First-principles data

## niobium arsenide (NbAs) (space group I4<sub>1</sub>md), (001)-oriented surface, relaxed 17.6 Å NbAs-type slab, 1×1 surface unit cell, cut between layers 1.97 Å apart to expose niobium on one face and arsenic on the opposite face
r²SCAN results
remark: r2SCAN probably overstates the clean faces' magnetism; the clean faces are a reconstruction, which may need heat to form
E<sub>vac</sub> − E<sub>F</sub> (on the side cut with Nb outermost): 4.38 eV
E<sub>vac</sub> − E<sub>F</sub> (on the side cut with As outermost): 5.33 eV

## Co (space group P63/mmc), (40-41) surface, unreconstructed, terrace ending in a close pair of planes, vicinal to (10-10), lowest-energy edge termination in PBEsol, whose least coordinated atom is Co with 8 neighbours
LDA on rescaled PBEsol geometries results
remark: not checked against measurements
E<sub>vac</sub> − E<sub>F</sub>: 5.15 eV
experimental value: Co (hcp, P63/mmc): work function 5 eV

## GaAs (space group F-43m), (111) surface, 19.6 Å slab, relaxed in the 1×1 cell, cut between atomic planes 2.46 Å apart, with Ga outermost on one side and As on the other
r²SCAN results
remark: may depend on the slab's thickness
E<sub>vac</sub> − E<sub>F</sub> (on the side cut with Ga outermost): 4.07 eV
E<sub>vac</sub> − E<sub>F</sub> (on the side cut with As outermost): 5.41 eV

## cobalt disilicide (CoSi<sub>2</sub>), (597)-oriented surface, CaF₂ structure, non-reconstructed, cut off-axis from (111), complete Si–Co–Si sandwich atop each terrace, step-edge termination with the third lowest PBEsol energy midway between the Si-rich and Co-rich limits, fewest neighbors on Co (4), 1 fewer Si per edge repeat than bulk and terraces account for
GGA-PBEsol results
remark: not checked against measurements
E<sub>vac</sub> − E<sub>F</sub>: 4.82 eV

## nickel disilicide (NiSi<sub>2</sub>), (375)-oriented surface, structure: fluorite (C1), reconstruction: none, vicinal to: (111), terrace termination: full Si-Ni-Si layer, edge termination: lowest in PBEsol energy at mid-range μ, least coordinated atom: Si (CN 5), Si surplus over bulk and terraces: 1 per period
r²SCAN+rVV10 on rescaled PBEsol geometries results
remark: not checked against measurements
E<sub>vac</sub> − E<sub>F</sub>: 4.83 eV